TaLuO4 (space group Cmmm, No. 65) was studied in DFT-PBEsol, where its Voigt–Reuss–Hill shear modulus equals 87.72 GPa, its VRH Young's modulus equals 228.9 GPa, its Hill-averaged Poisson ratio equals 0.304, its polycrystalline longitudinal sound velocity equals 5.853 km s⁻¹ and its polycrystalline transverse sound velocity equals 3.103 km s⁻¹.
In2AlAs3 (space group I-4m2) was studied in DFT-r2SCAN, where its Voigt–Reuss–Hill shear modulus equals 33.50 GPa, its VRH Young's modulus equals 85.55 GPa, its elastic stiffness c11 equals 116.2 GPa, its elastic stiffness c12 equals 26.92 GPa and its elastic stiffness c13 equals 48.97 GPa.
In3AlO6 (space group R3) was studied in DFT-PBE, where its Voigt–Reuss–Hill shear modulus equals 72.31 GPa, its VRH Young's modulus equals 189.0 GPa, its elastic stiffness c11 equals 295.8 GPa, its elastic stiffness c12 equals 140.3 GPa and its elastic stiffness c13 equals 97.91 GPa.
NaLaRu2O6 (space group P4/mmm) was studied in MACE-MPA-0 (machine-learned potential), where its Voigt–Reuss–Hill shear modulus equals 47.36 GPa, its VRH Young's modulus equals 130.2 GPa, its elastic stiffness c11 equals 235.4 GPa, its elastic stiffness c12 equals 126.6 GPa, its elastic stiffness c13 equals 141.2 GPa and its elastic stiffness c33 equals 268.3 GPa.
Cd2BaSb2 (space group P-3m1, No. 164) (constrained to the BaCd2As2 lattice) was studied in DFT-r2SCAN, where its Voigt–Reuss–Hill shear modulus equals 13.89 GPa, its VRH Young's modulus equals 39.43 GPa, its elastic stiffness c11 equals 124.0 GPa, its elastic stiffness c12 equals 68.97 GPa and its elastic stiffness c13 equals 59.84 GPa.
Within PET-MAD-S 1.6 (machine-learned potential), BeGeAs2 (space group R3m) is found to have a Voigt–Reuss–Hill shear modulus of 49.02 GPa, a VRH Young's modulus of 118.4 GPa, an elastic stiffness c11 of 143.0 GPa, an elastic stiffness c12 of 37.02 GPa, an elastic stiffness c13 of 26.44 GPa and an elastic stiffness c33 of 141.4 GPa.
CuAu-ordered GaInSb2 was studied in SevenNet-l3i5 (machine-learned potential), where its Voigt–Reuss–Hill shear modulus equals 14.85 GPa, its VRH Young's modulus equals 38.65 GPa, its elastic stiffness c11 equals 56.34 GPa, its elastic stiffness c12 equals 18.00 GPa, its elastic stiffness c13 equals 24.43 GPa and its elastic stiffness c33 equals 46.19 GPa.
Within PET-OMAD-S (machine-learned potential), ZnMgSi2O6 (space group R3, No. 146) is found to have a Voigt–Reuss–Hill shear modulus of 101.4 GPa, a VRH Young's modulus of 259.5 GPa, an elastic stiffness c11 of 423.3 GPa, an elastic stiffness c12 of 149.1 GPa, an elastic stiffness c13 of 84.28 GPa and an elastic stiffness c33 of 320.6 GPa.